Calculated properties

When Si_Al in trigonal AlTaC₂ (space group P3m1) (1-in-9 replacement) is calculated with HSE (remark: doubtful: it includes the strain energy of another functional's geometry), the substitutional energy is 0.36 eV.
When neutral V_Ga (12-fold site) in hexagonal YNi₄Ga₆ (space group P-6m2) (periodic cell with 33 atoms) is calculated with r²SCAN, the electronic density of states near the Fermi level (within about 0.4 eV) is 0.417 states/eV per atom.
When triclinic ordered Si₀.₆₂₅Ge₀.₃₇₅N₂ (space group P-1) is calculated with PET-OMat-S (machine-learned potential), the E_f is -0.25 eV atom⁻¹.
We ran HSE on rhombohedral YAgOSe (11-20) (space group R-3m) (7.9-Å-thick slab) and found that its calculated E_g (direct) is 2.068 eV.
When monoclinic PdAgF₄ (1 0 0) (space group C2/m) (3.6-Å-thick slab) is calculated with r²SCAN, the electron work function is 6.42 eV.
We ran GGA-PBEsol on monoclinic Ca₂Mg₃Au₂Ga (0 1 0) (space group Cm) (4.4-Å-thick slab) and found that its electron work function is 3.21 eV.
When orthorhombic La₂CoPtGe₄ (1 1 0) (space group Amm2) (4.6-Å-thick slab) is calculated with HSE12s (remark: doubtful: it includes the strain energy of another functional's geometry), the surface energy per unit area is 1.29 J m⁻².
When a sheet of ordered HfVS₂Te₁.₅Se₀.₅ is calculated with rVV10, the electronic density of states near the Fermi level (within about 0.4 eV) is 0.576 states/eV per atom, the spin polarisation of the electronic states near the Fermi level is 69.92 % and the maximum local spin moment is 1.323 μB.
When Si substituting for As in Rb2SrCaAs2 (space group P-4m2) (1 in 8) is calculated with HSE (remark: doubtful: it includes the strain energy of another functional's geometry), the substitutional energy is 2.96 eV.
We ran GGA-PBEsol on trigonal InMnVF₆ (11-20) (space group P312) (8.2-Å-thick slab) and found that its total magnetic moment per atom is 0.78 μ_B/atom.
When orthorhombic ordered Cd₀.₆Zn₀.₄S₀.₄Te₀.₆ (1 0 0) (space group Imm2) (8.6-Å-thick slab) is calculated with HSE, the calculated E_g (direct) is 1.971 eV.
When orthorhombic ScPt₂Si (space group Cmcm) is calculated with PET-OMat-S (machine-learned potential), the mean atomic volume is 16.2 Å3/atom.
When Ga_B in orthorhombic PdNi₂B (space group Cmcm) (1-in-6 replacement) is calculated with GGA-PBEsol, the substitutional energy is 0.74 eV.
We ran GGA-PBEsol on Ti5TaRu6 (space group Immm) and found that its E_f is -0.70 eV atom⁻¹.
We ran r²SCAN on Cd_In in cubic DyCu₄In (space group F-43m) (1-in-4 replacement) (remark: doubtful: the cells may be in different spin or electronic states, so their differences needn't come from the stated change) and found that its electronic density of states near the Fermi level (within about 0.4 eV) is 0.896 states/eV per atom, its spin polarisation of the electronic states near the Fermi level is -63.69 %, its M_tot per cell is 19.36 μB and its maximum local spin moment is 4.724 μB.
When tetragonal Nb₂In₅ (space group P4/mbm) is calculated with PET-OMAD-S (machine-learned potential), the mean atomic volume is 21.1 Å3/atom.
When rhombohedral Hf₃VTe₈ (space group R-3m) is calculated with GAM (remark: doubtful), the electronic density of states near the Fermi level (within about 0.4 eV) is 0.578 states/eV per atom and the maximum local spin moment is 0.000 μB.
When neutral V_Ti in rhombohedral TiTa₅C₃ (space group R3) (36-atom simulation cell, with respect to the elemental phases) is calculated with MACE-MPA-0 (machine-learned potential), the formation enthalpy is 4.52 eV.
When tetragonal Ti₄N₃ (1 0 0) (space group I4/mmm) (10.4-Å-thick slab) is calculated with N12 (remark: doubtful: it includes the strain energy of another functional's geometry), the surface energy per unit area is 1.60 J m⁻².
When monoclinic RuInO₄ (0 0 1) (space group P2/c) (7.8-Å-thick slab) is calculated with MACE-MPA-0 (machine-learned potential) (remark: not the ground state), the surface energy per unit area is 0.88 J m⁻².
We ran HISS on orthorhombic Sr₃Rh₈B₆ (space group Fmmm) and found that its electronic density of states near the Fermi level (within about 0.4 eV) is 0.186 states/eV per atom.
We ran HSE on rhombohedral TiTaCo₃Cu (space group R3m) and found that its electronic density of states near the Fermi level (within about 0.4 eV) is 0.649 states/eV per atom.
When monoclinic TiMo₂NbC₄ (space group C2/m) is calculated with PET-OMAD-S (machine-learned potential), the E_f is -0.41 eV atom⁻¹.
When tetragonal Cu₈Si (space group I4/mmm) is calculated with SOGGA, the calculated band gap is 0.00 eV.
We ran r²SCAN+SOC on tetragonal Y₂PdGa (1 1 0) (space group P4/mmm) (12.4-Å-thick slab) and found that its electron work function is 3.45 eV.
We ran r²SCAN on orthorhombic HfZr₂ (0 0 1) (space group Cmcm) (5.1-Å-thick slab) and found that its surface energy per unit area is 1.72 J m⁻².
We ran v2-sregTM on orthorhombic GaBiO₄ (0 1 0) (space group Cmmm) (10.1-Å-thick slab) and found that its EA is 7.36 eV.
We ran LDA on Mg4CdHgSe6 (space group P1) and found that its calculated band gap is 1.34 eV.
When KHg2AlS4 (space group I222) is calculated with HSE, the E_f is -0.83 eV atom⁻¹.
When Ge_Ga (site 3 of 3) in a sheet of ordered In₀.₂₅Ga₀.₇₅Se (1-in-12 replacement) is calculated with PBEsol+D3(BJ), the electron work function is 4.39 eV.
When neutral Pᵢ in tetragonal La₅PSe₄ (space group I4/mmm) (periodic cell with 30 atoms) is calculated with HSE, the electronic density of states near the Fermi level (within about 0.4 eV) is 0.320 states/eV per atom.
When the (100) surface of monoclinic Lu2O3 (space group C2/m) (4.5 Å film) is calculated with HSE, the surface energy per unit area is 1.34 J m⁻².